Simulation summary

We ran r²SCAN+rVV10 on Ba2GaTiS5 in Cmc21 and found that its largest spin moment within a sphere is 0.78 μB, its mean spin splitting in the top 1 eV of filled states is 0.001 eV, its mean spin splitting in the bottom 1 eV of empty states is 0.006 eV and its best other order less best altermagnet is 0.0 meV per magnetic atom.
We ran DFT-r2SCAN on LaPtAl4 in Cmcm and found that its volume is 19.6 Å³ per atom.
We ran DFT-r2SCAN on Ti6CoNi5 in C2/m and found that its field gradient Vzz (Co) is 2.12 ×10²¹ V/m², its field gradient's asymmetry (Co) is 0.91, its quadrupole coupling size (Co) is 21.5 MHz and its highest NQR line (Co) is 4.21 MHz.
We ran DFT-r2SCAN on VMoRu in P4/nmm and found that its interband ε2 (3 eV) is 29 and its interband ε2 (5 eV) is 14.
We ran DFT-HSE06 on Ca2YbCu2O4Br2 in I4/mmm and found that its sizes of the largest moments within atomic spheres (Yb) is 0.89 μB and its sizes of the largest moments within atomic spheres (Cu) is 0.39 μB.
When SrMn2F6 in P-31m is calculated with DFT-HSE06, the computed least direct gap is 4.86 eV.
We ran DFT-r2SCAN on YV2Ge2 in I4/mmm and found that its electrons per atom (filled shells, Y 4d) is 2.2, its band centre from the Fermi level (filled shells, Y 4d) is -2.68 eV, its electrons per atom (filled shells, V 3d) is 3.9, its band centre from the Fermi level (filled shells, V 3d) is -1.59 eV, its electrons per atom (filled shells, Ge 4s) is 1.3 and its band centre from the Fermi level (filled shells, Ge 4s) is -9.30 eV.
We ran DFT-r2SCAN on ScPd9Al2 in P4/mmm and found that its colour CIELAB (L*) is 82, its colour CIELAB (a*) is -4, its colour CIELAB (b*) is -3 and its colour CIELAB (C*) is 5.
We ran r²SCAN+rVV10 on LiIn5Se8 in P-42m and found that its volume is 28.0 Å³ per atom.
We ran r²SCAN+U shifted to the HSE06 gap on CsKUCl6 in P-31c and found that its refractive index at 589 nm (across c) is 1.59 and its refractive index at 589 nm (along c) is 1.58.
When LiCl3 in P2_1/m is calculated with r²SCAN+rVV10, the volume is 22.2 Å³ per atom.
When K2NaTlO3 in P21/c is calculated with DFT-r2SCAN, the electrons per atom (filled shells, K 3p) is 6.0, the band centre from the valence band top (filled shells, K 3p) is -12.49 eV, the electrons per atom (filled shells, Tl 6s) is 1.0, the band centre from the valence band top (filled shells, Tl 6s) is -5.08 eV, the electrons per atom (filled shells, Tl 6p) is 0.8 and the band centre from the valence band top (filled shells, Tl 6p) is -1.70 eV.
We ran DFT-r2SCAN on Ca6Ir5Al7 in P6_3/mcm and found that its absorption of a small sphere in water (400 to 700 nm) is 17 μm²/μm³ and its absorption of a small sphere in water (700 to 1350 nm) is 7.3 μm²/μm³.
We ran DFT-r2SCAN on Ti6InSb2 in P-62m and found that its electrons per atom (filled shells, Ti 3d) is 3.0, its band centre from the Fermi level (filled shells, Ti 3d) is -1.32 eV, its electrons per atom (filled shells, In 5s) is 1.2, its band centre from the Fermi level (filled shells, In 5s) is -6.35 eV, its electrons per atom (filled shells, In 5p) is 2.8 and its band centre from the Fermi level (filled shells, In 5p) is -2.25 eV.
When Mo2B3 in Cmcm is calculated with DFT-r2SCAN, the resistivity times mean free path along worst axis is 17.3 ×10⁻¹⁶ Ω m².
When LiTl2RhCl6 in P-3m1 is calculated with r²SCAN+rVV10, the computed least direct gap is 1.95 eV and the computed band gap with spin-orbit coupling is 1.79 eV.
We ran DFT-r2SCAN on Ba4GdIr3O12 in C2/m and found that its largest spin moment within a sphere is 6.81 μB.
When Mn2CuSnGe in Pmma is calculated with DFT-r2SCAN, the states at Fermi level with spin-orbit coupling is 0.40 per eV per atom.
When Sc3AgAl3Sn2 in P-62m is calculated with DFT-r2SCAN, the unscreened plasma energy of free electrons is 3.38 eV, the least unscreened plasma energy over polarisations is 2.72 eV, the lowest plasmon is 14.41 eV, the sunlight absorbed by an opaque piece is 45 %, the daylight through a 10 nm film is 23 % and the width of hyperbolic range is 0.00 eV.
When Sr2Ag3In4Al in P-4m2 is calculated with DFT-r2SCAN, the interband ε2 (0.5 eV) is 94, the interband ε2 (0.75 eV) is 40, the interband ε2 (1 eV) is 20, the interband ε2 (1.25 eV) is 17, the interband ε2 (1.5 eV) is 16 and the interband ε2 (2 eV) is 15.
When Bi2CdO4 in I4_1/amd is calculated with r²SCAN shifted to the HSE06 gap, the onset of direct absorption at 1 per μm is 4.19 eV, the computed onset above band gap is 0.12 eV, the onset of direct absorption at 10 per μm is 4.48 eV, the direct absorption at 589 nm is 0.00 per μm and the efficiency of an ideal solar cell 0.5 μm thick by direct absorption is 0.0 %.
We ran DFT-r2SCAN on LaMgCu4Al2 in R-3m and found that its resistivity times mean free path along worst axis is 18.3 ×10⁻¹⁶ Ω m².
We ran DFT-r2SCAN on BaPdPtGa2 in P4/nmm and found that its states at Fermi level with spin-orbit coupling is 0.53 per eV per atom.
We ran DFT-r2SCAN on Hf3V8Mo in R3m and found that its energy of formation is 0.02 eV per atom.